With r2SCAN+rVV10, we obtain for an adatom of Au on free-standing monolayer MoS2 (2H) under 2% biaxial compression (remark: not checked against measurements) a binding energy of the free neutral atom to the sheet (positive if bound) of 1.03 eV.
Calculations on an ordered alloy with Ga on 1 of 4 In sites in InP (space group No. 216) (neutral In3GaP4 cell of symmetry P-43m, in shear on (111) along [11-2], other stresses relaxed) with RPBE yield a true shear stress at a shear strain of 42% of 4.71 GPa and a true shear stress at a shear strain of 45.5% of 4.51 GPa.
With PBE0-D3(BJ)//ωB97X-D3(BJ), we obtain for the dissociative attachment process e + GeH(OH)₂ → H + Ge(OH)₂⁻ in the gas phase (remark: not checked against measurements) a thermodynamic threshold energy at 0 K of 0.96 eV.
With DFT-r2SCAN, we obtain for a (100)-oriented CsCl-type NiAl surface ending in a layer of Al and carrying one F adatom per simulation cell (131 Å² surface cell) (remark: not checked against measurements) a share of surface-reflected electrons that conserve k∥ of 0.95 and an interband share of electron reflection of 0.01.
With ωB97M-V with measured sublimation enthalpies, we obtain for the reaction of TaCl₅(g) with 5 AlI₃(g) to give Ta(s), 5 AlClI₂(g) and 5/2 I2(g) (remark: this method missed its lab check) a change in enthalpy on reaction, ΔH, at 298 K of 3.10 eV.
Calculations on half-Heusler ZnNiSb ((111) top surface, current in that plane and perpendicular to [10-1], single crystal with fully diffuse surfaces) with r2SCAN + a Boltzmann size-effect model (remark: not checked against measurements; its bulk resistivity comes from a calculation that missed its lab check) yield an electrical resistivity as a 5 nm thin film at 295 K of 19.3 μΩ·cm, an electrical resistivity as a 10 nm thin film at 295 K of 13.4 μΩ·cm and an electrical resistivity as a 20 nm thin film at 295 K of 10.3 μΩ·cm.
Calculations on a Si atom (in C4H11NSi; bonded to H and N, and to O of the surface) of the adsorbed product of the step O-SiH2(NEt2)* + H → O-SiH(NEt2)* + H2 (earlier: SiH2(NEt2)2 binds at O-H and loses NEt2 as HNEt2) on low-cristobalite SiO₂ (101) facet terminated by single silanols at 4.9/nm² (coverage 0.61 per nm²) with PBEsol ΔSCF on r2SCAN+rVV10 geometries (remark: not checked against measurements; the product may have lower forms) yield a core-level Si 2p3/2 binding-energy shift (relative to Si bonded to 2 H and 2 N in gaseous SiH2(NEt2)2) of 0.91 eV.
With RPBE ΔSCF on r2SCAN+rVV10 geometries, we obtain for a C atom (bonded to O and Co, and to Ni of the surface) of intact adsorbed Co(CO)3(NO) on bare NiSi(010), in the setting Pnma, whose b is the shortest axis (coverage 0.89 per nm²) (remark: its lab check passed, but had no case like this; the thin slab distorts; the surface is metastable, as it has a lower form; partly dissociated, with a bond stretched by over 18%; a bond of the surface opens) a binding energy of the C 1s photoemission line (zero at the Fermi level, calibrated using one measured line) of 285.80 eV.
With ωB97M-V/SMD//B3LYP-D4, we obtain for H₃O⁺-assisted Ge–Si bond oxidation by H₂O₂ in aqueous solution for the Ge(SiH₃)(OH)₂-SiH₃ cluster model of SiGe (3 further explicit waters, etchant at 1 mol/L, its parts already together, multistep oxidation) (remark: this method missed its lab check) an electronic energy of the product complex relative to the isolated reactants of -512.8 kJ mol⁻¹.
With DFT-HSE06, we obtain for Fe_W–H_ad defect pair in a free-standing trigonal-prismatic (2H) WS₂ monolayer a most stable charge state for EF at midgap of 0.00 e, a most positive stable charge state of 1 e and a minimum stable charge state of -1 e.
Calculations on HCOOH* → CHOH* + O* on Mo(111) with rev-vdW-DF2 yield an O-C bond length in the transition state (breaking bond) of 1.92 Å, a ν_imag of the transition state (magnitude, slab frozen) of 343 cm-1, a net Bader charge of the adsorbate at the transition state of -1.11 e and a ΔE_ZPE‡ for the forward reaction of -0.02 eV.
Calculations on a bilayer of WSSe (S-W-Se from the bottom) on MoSe2 in AbA CbC stacking (sites lettered from the bottom, anions in capitals, strained to a common lattice) with rev-vdW-DF2 with spin-orbit coupling (remark: not checked against measurements) yield a valence band maximum at the K point with respect to the top-surface vacuum level of -4.745 eV, a proportion of the valence-band-edge state localised in layer 1 from the bottom of 100 %, a proportion of the valence-band-edge state localised in layer 2 from the bottom of 0.00 %, a vacuum-aligned CBM at K (top-side vacuum reference) of -3.725 eV, a CBM weight on layer 1 from the bottom of 0.00 % and a CBM weight on layer 2 from the bottom of 100 %.
With HSE06-D3(BJ)//r2SCAN+rVV10, we obtain for the etch step (*N)2TiF2 + H2O(g) → (*N)TiF2(OH) + *NH (H2O breaking the Ti-N back bond; once the site has reacted with 1 HF; Ti in place of the reacting Si atom; the site also has a dative bond to *NH2) on β-Si3N4(0001) with 6.0 NH2 and 6.0 NH per nm² (1.50 nm² cell) a calculated Eg of the thin slab before reaction, surface states included of 3.66 eV, a highest occupied orbital energy of the initial slab on the absolute vacuum scale of -5.26 eV, an E_LUMO − E_vac of the slab before reaction of -1.59 eV, a calculated transition-state bandgap of the thin slab with surface states of 3.44 eV and a calculated bandgap of the thin slab with surface states in the adsorbed-product configuration of 3.65 eV.
Calculations on the gas-phase reaction MoOF4 → MoF4 + O with optB88-vdW//PBE0-D3(BJ) (remark: not checked against measurements) yield a ΔH_rxn at 298 K of 661.9 kJ mol⁻¹.
With DFT-r2SCAN, we obtain for a F_C-V_Si pair in 4H-SiC (on the hexagonal site of Si and the quasi-cubic site of C, net spin 1 μB at charge -2 and 0 μB at charge -3, in a metastable form at charge -3) (remark: this method missed its lab check) a trap level Et − Ev (2-/3-) of 2.50 eV and a trap depth Ec − Et (2-/3-) of 0.10 eV.
With B3LYP-D4/C-PCM, we obtain for the second transition structure along the aqueous pathway for H₃O⁺-assisted Si–O scission by HF in SiO₂ modeled as a Si(OSiH₃)(OH)₂-OH cluster (3 further explicit waters, etchant at 1 mol/L, its parts already together, associative path; at this point: Si-O breaks) a Si–O(leaving group) distance of 2.309 Å and a magnitude of the imaginary wavenumber of 154 cm-1.